| Compound | Space group | System | Functional | Remark | Result | lab value |
|---|---|---|---|---|---|---|
| silicon disulfide (SiS2) | #205 | - | r2SCAN+D3(BJ) | - | volumetric mass density 3.324 g/cm3; average nearest-neighbor distance ⟨dNN⟩ 2.327 Å; lattice parameter a 5.691 Å; minimum Si–neighbor distance d_min 2.327 Å | SiS2 (orthorhombic, Ibam): density = 2.04 g/cm³ |
| sodium bismuth sulfide (NaBiS2) | #123 | - | PBEsol | - | volumetric mass density 5.492 g/cm3; average nearest-neighbor distance ⟨dNN⟩ 2.749 Å | - |
| MgHg2Cd2Te5 | #160 | - | r2SCAN | - | volumetric mass density 6.097 g/cm3; average nearest-neighbor distance ⟨dNN⟩ 2.829 Å; lattice parameter a 4.639 Å; cell length c 113.0 Å; Cd-site bond length averaged over the 4 nearest neighbours 2.840 Å | - |
| Be2HgZn2Se5 | R3m | - | r2SCAN | - | volumetric mass density 5.688 g/cm3; average nearest-neighbor distance ⟨dNN⟩ 2.353 Å; lattice parameter a 3.920 Å; cell length c 48.99 Å; Be-site bond length averaged over the 4 nearest neighbours 2.324 Å | - |
| MgHgZn2TeSe3 | #1 | - | HSE06 | - | volumetric mass density 5.571 g/cm3; average nearest-neighbor distance ⟨dNN⟩ 2.535 Å | - |
| Pd4Tl3 | R-3 | - | r2SCAN | - | volumetric mass density 13.09 g/cm3; average nearest-neighbor distance ⟨dNN⟩ 2.762 Å; lattice parameter a 12.70 Å; cell length c 5.660 Å; Tl-site bond length averaged over the 14 nearest neighbours 3.184 Å | - |
| LiCdCl3 | #12 | - | r2SCAN+D3(BJ) | - | volumetric mass density 3.075 g/cm3; average nearest-neighbor distance ⟨dNN⟩ 2.435 Å; lattice parameter a 12.58 Å; lattice parameter b 3.764 Å; cell length c 10.31 Å; angle between the a and c axes of the conventional cell 92.25 degrees | - |
| LiZn2ScO4 | #121 | - | PBEsol | - | volumetric mass density 4.297 g/cm3; average nearest-neighbor distance ⟨dNN⟩ 1.976 Å; lattice parameter a 4.554 Å; cell length c 9.190 Å; Sc-site bond length averaged over the 4 nearest neighbours 1.982 Å | - |
| Sr2CuF8 | C2/m | - | r2SCAN | - | volumetric mass density 3.992 g/cm3; average nearest-neighbor distance ⟨dNN⟩ 2.033 Å; lattice parameter a 9.922 Å; lattice parameter b 7.503 Å; cell length c 4.651 Å; angle between the a and c axes of the conventional cell 110.1 degrees | - |
| V2Mn3CoSn2 | #160 | - | r2SCAN | - | volumetric mass density 8.896 g/cm3; average nearest-neighbor distance ⟨dNN⟩ 2.540 Å; lattice parameter a 4.205 Å; cell length c 20.59 Å; Sn-site bond length averaged over the 8 nearest neighbours 2.575 Å | - |
| MgHg3S4 | #160 | - | HSE06 | - | volumetric mass density 6.214 g/cm3; average nearest-neighbor distance ⟨dNN⟩ 2.523 Å; lattice parameter a 4.153 Å; cell length c 40.49 Å; Mg-site bond distance averaged over the first neighbor shell 2.451 Å | - |
| Sr3NiO | #221 | - | r2SCAN | - | volumetric mass density 4.345 g/cm3; average nearest-neighbor distance ⟨dNN⟩ 2.736 Å; lattice parameter a 5.053 Å; Ni-site bond length averaged over the 12 nearest neighbours 3.573 Å | - |
| C14H24Ge2 | C2/m | - | HSE06+D3 | - | volumetric mass density 1.398 g/cm3; average nearest-neighbor distance ⟨dNN⟩ 1.135 Å; lattice parameter a 14.10 Å; lattice parameter b 10.61 Å; cell length c 5.614 Å; angle between the a and c axes of the conventional cell 107.3 degrees | - |
| Rh8Al5Ga3 | #1 | ordered, space group P1, 50% unlike pairs | r2SCAN | - | volumetric mass density 8.761 g/cm3; average nearest-neighbor distance ⟨dNN⟩ 2.509 Å; lattice parameter a 6.787 Å; lattice parameter b 6.787 Å; cell length c 6.789 Å | - |
| Ca2In6SiGe | #38 | - | r2SCAN | doubtful | volumetric mass density 5.461 g/cm3 | - |
| Ni2Se3S | #8 | - | r2SCAN+D3(BJ) | - | volumetric mass density 6.223 g/cm3; average nearest-neighbor distance ⟨dNN⟩ 2.317 Å | - |